DFT results

According to RPBE, the coincidence interface of Ru(0001) with Ti-terminated TiN(111) (16:13 coincidence cell, rotation angle 13.9°, TiN strained by 0.3% and 0.3%) (remark: not checked against measurements; an idealized interface) has a work of cleaving inside the Ru, leaving its interfacial layer attached of 4.19 J/m².

At the HSE06 on r²SCAN geometries level, an O atom (bonded to 1 In, 1 Ga and 2 Zn at 1.94 to 2.29 Å) in non-crystalline In–Ga–Zn oxide with [In]:[Ga]:[Zn] = 2:2:1 (sample 4, generated by quenching, no defect introduced) (remark: such values missed their lab check; a learned potential made the glass) shows a quadrupole coupling C_Q of ¹⁷O of 3.02 MHz.

According to scalar-relativistic ωB97M-V, the indium–iridium neutral-atom pair in isolation (lowest-energy state found, zero impact parameter, as a function of c.m. collision energy) (remark: not checked against measurements) has a distance of closest approach (at 300 eV) of 0.994 Å, a distance of closest approach (at 1000 eV) of 0.748 Å and a distance of closest approach (at 3000 eV) of 0.551 Å.

At the r²SCAN-D4//ωB97X-D3(BJ) level, dissociative electron attachment to gas-phase IrF3(NH2) yielding F⁻ and IrF2(NH2) (remark: not checked against measurements) shows a thermochemical threshold energy at 0 K of 0.77 eV.

At the HISS level, amorphous indium gallium oxide (In:Ga = 3:1 in atomic ratio) with interstitial oxygen (at the position where it settles into a peroxide moiety at charge 0, one O bridging In atoms at 2.23 and 2.24 Å, the other bridging In atoms at 2.07 and 2.17 Å) (remark: a learned potential made the glass; not checked against measurements, and a related check on crystals missed; a single hole may be bound too weakly; one site in one model) shows an effective correlation energy U of -1.19 eV.

At the rev-vdW-DF2 level, the reaction cyclo[CCHCHCHCHCH]* → cyclo[CCCHCHCHCH]* + H* on Al-terminated Al3Ti(110) (remark: this method missed its lab check) shows an activation barrier from the adsorbed reactant of 0.84 eV.

According to PBEsol ΔSCF on r²SCAN+rVV10 geometries, a C atom (bonded to H and 2 C; one of 4 alike) of intact adsorbed benzotriazole on dehydrated amorphous SiO2 with strained, exposed Si sites and 1.4 free OH/nm² (adsorbed at an areal density of 0.69/nm²) (remark: not checked against measurements; one small patch, and a learned potential made the glass; the surface is metastable, as it has a lower form) has a core-level C 1s binding-energy shift (relative to C bonded to H and 2 C in gaseous benzotriazole, 1.38 and 1.40 Å from its heavy neighbours) of 0.75 eV.

At the B2GP-PLYP-D3(BJ)//ωB97X-D3(BJ) level, the gas-phase ion-pair formation e⁻ + Mo(cod)(CO) → Mo(CO)⁻ + cod⁺ + e⁻ (cod: 1,5-cyclooctadiene) (remark: not checked against measurements; the double hybrid and the other functionals disagree; a ground state's spin is unsure) shows a thermochemical threshold energy at 0 K of 11.15 eV.

According to r²SCAN, interstitial Ta in TaSi2 (tantalum disilicide) (P6222, no. 180) (near-⟨1-22⟩ Ta-Si split interstitial on the Si site) has a relaxation volume (162-site supercell) of 23.8 Å³ and a Bader charge of the interstitial Ta atom of 0.44 e.

According to r²SCAN + Boltzmann transport with a constant mean free path, YRh5 (P6/mmm) (r2SCAN structure) (remark: this method missed its lab check; the bands' parts of the mean Hall coefficient nearly cancel, so unequal scattering could change even its sign) has an ordinary weak-field Hall coefficient at 295 K (negative if electron-like) (field along a) of 0.798 ×10⁻¹⁰ m³/C, an ordinary weak-field Hall coefficient at 295 K (negative if electron-like) (field along c) of 0.698 ×10⁻¹⁰ m³/C and an ordinary weak-field Hall coefficient at 295 K (negative if electron-like) (averaged over directions) of 0.764 ×10⁻¹⁰ m³/C.

At the HSE06 level, a W atom occupying a Zr lattice site in m-zirconium(IV) oxide (lowest-energy configuration for each charge state) (remark: the supercell may bias an open shell's anisotropy; not checked against measurements) shows a slope of the formation energy with tensile biaxial strain in the (001) plane (charge 0) of 46 meV/% and a slope of the formation energy with tensile strain under uniaxial stress along [100] (charge 0) of 10 meV/%.

According to r²SCAN on PBEsol geometries, Sn solute substituting for W at the screw dislocation with Burgers vector 1/2⟨111⟩ in W (wolfram) (Im-3m, no. 229) (b = 1/2⟨111⟩, line direction ⟨111⟩, defect spacing of 8.2 Å along the line) (remark: this method missed its lab check) has a binding energy to the dislocation (positive if they attract) of 0.85 eV.

According to r²SCAN-D4/SMD//B3LYP-D4, HF-mediated Si–Ge bond scission in the SiGe model cluster SiH2F-GeH3 in water (associative pathway, 3 additional explicit waters, etchant concentration 1 mol/L) (remark: this method missed its lab check) has a Gibbs energy of the reactant complex relative to the separated reactants (25 °C) of 23.3 kJ/mol, a Gibbs energy of the first transition state relative to the separated reactants (Si-F forms and H transfer, 25 °C) of 26.9 kJ/mol, a Gibbs energy of the first intermediate relative to the separated reactants (adduct, 25 °C) of 25.9 kJ/mol, a Gibbs energy of the second transition state relative to the separated reactants (Si-Ge breaks, 25 °C) of 64.3 kJ/mol, a Gibbs energy of the second intermediate relative to the separated reactants (with the bond broken and a new group on the center, 25 °C) of 48.4 kJ/mol and a Gibbs energy of the third transition state relative to the separated reactants (2 H transfers, 25 °C) of 52.4 kJ/mol.

At the scalar-relativistic r²SCAN level, the selenium–iridium neutral-atom pair in isolation (ΔE = E_pair − ΣE_atom, lowest electronic state identified) (remark: not checked against measurements) shows an interaction energy (0.8 Å apart) of 539.3 eV, an interaction energy (0.9 Å apart) of 331.3 eV and an interaction energy (1 Å apart) of 205.6 eV.

At the scalar-relativistic ωB97M-V level, an isolated pair of neutral Ga and Te atoms (lowest electronic state found, relative to the separate atoms) (remark: not checked against measurements; the basis may hold a barely bound electron too tightly) shows an interaction energy (0.4 Å apart) of 4623.5 eV.

At the CCSD(T)//ωB97X-D3(BJ) level, gaseous PF5 (name: phosphorus pentafluoride) (remark: not checked against measurements) shows an adiabatic ionization energy (the cation is in loosely held pieces) of 13.00 eV, an adiabatic electron affinity of 0.84 eV and an anion vertical detachment energy of 3.16 eV.